Computed values

rev-vdW-DF2 predicts that atomic hydrogen adsorbed on rhodium (111) with fluorine preadsorbed at 13.9 atoms/nm² (in-plane cell area 1.01 nm²) (remark: an adsorbed atom has sunk below the surface) has a nearest-neighbour H_ads–Rh_surf distance of 1.85 angstrom.